| formula | space group | system | method | result |
|---|---|---|---|---|
| GeSc2Se2Te2 | - | 2D sheet | rev-vdW-DF2 | formation energy -1.1 eV/atom |
| In2GaAs3 | Imm2 | -1% biaxial strain in the (001) plane | PBE | volume 27 Å³/atom |